We ran PET-OMat-S (machine-learned potential) on Pt₄Ni₄Ga (space group I4/mmm) and found that its heat of formation is -0.2 eV/atom. We ran LDA on a sheet of CoRe2O8 (space group P-3m1) (1 layer) (remark: doubtful: it includes the strain energy of another functional's geometry) and found that its heat of formation is -1.6 eV/atom. When HgSnBi₂ (space group R3̄m) is calculated with rev-vdW-DF2, the heat of formation is 0.1 eV/atom. We ran optB86b-vdW on a nanosheet of GeP (space group R3̄m) (1L) (remark: doubtful: it includes the strain energy of another functional's geometry) and found that its heat of formation is 0.1 eV/atom. When FeNi3Ga12 (space group Amm2) is calculated with r2SCAN (remark: doubtful: it includes the strain energy of another functional's geometry), the heat of formation is -0.2 eV/atom. When YPd₄Sb₂ (space group P4₂/mnm) is calculated with rMS-RPBEl (remark: doubtful: it includes the strain energy of another functional's geometry), the heat of formation is -0.8 eV/atom. We ran SCAN on GeTe2 (space group I-42d) (remark: doubtful: it includes the strain energy of another functional's geometry) and found that its heat of formation is 0.0 eV/atom. When FrAg₃S₂ (space group P3̄m1) is calculated with PBEsol, the heat of formation is -0.4 eV/atom. When Cu₄AlGa₃O₈ (space group C2/m) is calculated with WC (remark: doubtful: it includes the strain energy of another functional's geometry), the heat of formation is -1.6 eV/atom. When MgHfCuZn (space group F-43m) is calculated with MACE-MPA-0 (machine-learned potential), the heat of formation is -0.1 eV/atom. When Cu2Sn2As3Sb (space group C2) is calculated with r2SCAN, the heat of formation is 0.0 eV/atom. We ran MS-B86bl on ordered Pt₂Al₀.₅Ga₀.₅ (space group Pmc2₁) (remark: doubtful: it includes the strain energy of another functional's geometry) and found that its heat of formation is -0.7 eV/atom. We ran r²SCAN+SOC on CaZr5N6 (space group C2/m) (remark: doubtful: it includes the strain energy of another functional's geometry) and found that its heat of formation is -1.9 eV/atom. When a nanosheet of HgPF₆Br (space group P1) (1L) is calculated with r²SCAN+D3(BJ), the heat of formation is -2.2 eV/atom. When La3LuCr4C2Si4 (space group Amm2) is calculated with r²SCAN+rVV10, the heat of formation is -0.4 eV/atom. We ran BLYP on BaCa₃La₂Nb₂O₁₂ (space group Pm) (remark: doubtful: it includes the strain energy of another functional's geometry) and found that its heat of formation is -3.2 eV/atom. We ran PBEsol on Sc₂Ru₃In (space group Cmmm) and found that its heat of formation is -0.3 eV/atom. We ran PET-OMat-S (machine-learned potential) on Y₂CuAgSe₄ (space group Pm) and found that its heat of formation is -1.2 eV/atom. When NbW3Al2N6 (space group R3) is calculated with r²SCAN+SOC, the heat of formation is -0.7 eV/atom. We ran PBEsol on Ba₂PbBr₃I₃ (space group P6̄2m) and found that its heat of formation is -1.8 eV/atom. When Ti₄Au₄AlTl₃ (space group P4̄3m) is calculated with PET-OMat-S+D3(BJ) (machine-learned potential), the heat of formation is -0.1 eV/atom. We ran GAM on Zr₃Ni₄As₂Sb₂ (space group I4̄2m) and found that its heat of formation is -0.3 eV/atom. We ran HSE06+D3(BJ) on a sheet of Nb2Mo2S3Se5 (space group Cm) (1 layer) (remark: doubtful: it includes the strain energy of another functional's geometry) and found that its heat of formation is -0.8 eV/atom. We ran r²SCAN+rVV10 on Y₄InSe₃ (space group I4/mmm) and found that its heat of formation is -1.7 eV/atom. When Cs₂Tl₃Cl₅ (space group C2/m) is calculated with OFR2 (remark: doubtful: it includes the strain energy of another functional's geometry), the heat of formation is -1.5 eV/atom. When HfZrTi₂N₄ (space group P4mm) is calculated with PBEsol, the heat of formation is -1.9 eV/atom. When CaAu₅Ga₂ (space group Immm) is calculated with PBEsol, the heat of formation is -0.4 eV/atom. As measured, Al2O3 (corundum, R-3c) has a formation enthalpy of -1675.7 kJ/mol (298 K, calorimetry). We ran AM05 on theta-Al₂O₃ (space group C2/m) (remark: doubtful: it includes the strain energy of another functional's geometry) and found that its heat of formation is -3.0 eV/atom. We ran PBEsol on In₃Ga₃PAs₅ (space group R3) and found that its heat of formation is -0.2 eV/atom. When Sr₃PdSn₃Bi₂ (space group P6̄2m) is calculated with r2SCAN, the heat of formation is -0.7 eV/atom. When Pt₂TeSCl₄ (space group P1) is calculated with r²SCAN+rVV10, the heat of formation is -0.6 eV/atom. We ran SevenNet-l3i5 (machine-learned potential) on ScPd₂Ga (space group Fm3̄m) and found that its heat of formation is -0.9 eV/atom.